DFT results

interface-adjacent H interstitial in the HfO₂/GaN(0001) heterostructure, 0.1 Å into the GaN from interface 2, the N face, (000-1), of GaN against HfO2, bonded to 1 N at charge +1, bonded to 3 Hf at charge -1, Fermi level at the VBM of GaN, against H2 molecules
functional: r2SCAN
remark: one site in one model; includes a wider rearrangement of the stack; not converged with the cell's size; not checked against measurements
formation energy, charge state -1: 1.75 eV

pristine (010) surface of β-Ga₂O₃, ordered monolayer of the thiol C18H38S (R-SH → RS* + H*, R = octadecyl, H* on a surface anion), molecules packed at 2.91 per nm², 2 to a cell
functional: rev-vdW-DF2
remark: not checked against measurements; the uncoated surface has a lower, rebuilt form
per-molecule reaction energy ΔE_r (from the uncoated surface and gaseous reactant, ΔE_r < 0 favorable): -3.73 eV
area-normalised energy of reaction between the uncoated substrate and the vapour (negative when exothermic): -10.9 eV/nm²

clean m-HfO₂(001), Ti atom (bonded to 4 Cl, and to O of the surface) of intact adsorbed TiCl4, at a coverage of 0.95/nm²
functional: r2SCAN ΔSCF on r2SCAN+rVV10 geometries
remark: its lab check passed, but had no case like this; the surface is metastable, as it has a lower form; its calibration, in a metal, may not carry over; at best metastable, as a reacted form is lower; less sure, as electrons probably drifted into a level that the hole pulls down; less sure for a transition metal in a compound
BE(Ti 2p3/2) relative to E_vac of the surface prior to adsorption (single-line experimental calibration): 463.48 eV

Ga-Zn-O in the amorphous phase (Ga:Zn at. ratio 1:1), H atom (of a hydroxyl; nearest O at 0.985 and 1.78 Å; its O has Ga at 1.88 Å (which has 4 O), Zn at 1.99 Å (4 O)) at interstitial H (charge -1; as a hydroxyl; nearest metals Zn at 2.4 Å, Ga at 2.5 Å, Ga at 2.6 Å, Zn at 2.6 Å and Ga at 2.9 Å)
functional: HSE06 on r2SCAN geometries
remark: such values missed their lab check, which had only other elements; a learned potential made the glass; metals trap two of the electrons
C_Q(²H): 0.231 MHz
electric-field-gradient (EFG) asymmetry η: 0.07